DFT results

Task: estimate the HSE06 with spin-orbit coupling result for Hg2PoSe (I-42d).
Answer: signed inversion gap at the HSE06 level (positive if normal, negative if inverted) -1.50 eV